Calculated properties

low-density a-InGaZnO<sub>4</sub> (ρ = 5.24 g/cm³), Ga atom (bonded to 4 O; 3.24 Å from the defect) at an O vacancy holding two H (charge 0; as two H on metals; the missing O was bonded to 1 In, 1 Ga and 1 Zn; nearest metals Ga at 1.7 Å, Zn at 1.8 Å, In at 2.7 Å, Zn at 2.8 Å and In at 3.5 Å)
functional: r2SCAN meta-GGA
remark: not checked against measurements; a learned potential made the glass; with the core hole its sign may differ
Ga 1s XPS binding energy shift (initial-state approximation) referenced to the mean of all Ga sites in the defect-free film: -0.02 eV
initial-state Ga 1s core-level binding energy shift relative to the same atom in the defect-free structure: -0.01 eV

non-crystalline Ga<sub>2</sub>O<sub>3</sub>, Ga atom (bonded to 4 O; 2.86 Å from the defect) at an O vacancy holding two H (charge 0; as two H on metals; the missing O was bonded to 3 Ga; nearest metals Ga at 1.7 Å, Ga at 1.9 Å, Ga at 2.1 Å, Ga at 2.9 Å and Ga at 3.2 Å)
functional: r2SCAN meta-GGA
remark: not checked against measurements; a learned potential made the glass; with the core hole its sign may differ
Ga 1s XPS binding energy shift (initial-state approximation) referenced to the mean of all Ga sites in the defect-free film: 0.36 eV
initial-state Ga 1s core-level binding energy shift relative to the same atom in the defect-free structure: -0.10 eV

In-Ga-Zn oxide (amorphous, 1:2:1 metal atomic ratio), Ga atom (bonded to 4 O; 3.89 Å from the defect) at an O vacancy holding one H (charge +1; as H on metal; the missing O was bonded to 1 In, 2 Ga and 1 Zn; nearest metals Ga at 1.8 Å, Ga at 2.1 Å, In at 2.2 Å, Zn at 2.4 Å and Zn at 3.6 Å)
functional: r2SCAN meta-GGA
remark: not checked against measurements; a learned potential made the glass; without the cell's charged background, about 0.2 eV higher per unit of positive charge; with the core hole its sign may differ
Ga 1s XPS binding energy shift (initial-state approximation) referenced to the mean of all Ga sites in the defect-free film: 0.00 eV
initial-state Ga 1s core-level binding energy shift relative to the same atom in the defect-free structure: 0.16 eV

In-Ga-Zn oxide (amorphous, 1:3:2 metal atomic ratio), Ga atom (bonded to 4 O; 3.78 Å from the defect) at interstitial H (charge +1; as a hydroxyl; nearest metals Ga at 2.5 Å, Zn at 2.7 Å, In at 2.8 Å, Ga at 3.4 Å and Ga at 3.4 Å)
functional: r2SCAN meta-GGA
remark: not checked against measurements; a learned potential made the glass; without the cell's charged background, about 0.2 eV higher per unit of positive charge; with the core hole its sign may differ
Ga 1s XPS binding energy shift (initial-state approximation) referenced to the mean of all Ga sites in the defect-free film: 0.37 eV
initial-state Ga 1s core-level binding energy shift relative to the same atom in the defect-free structure: 0.06 eV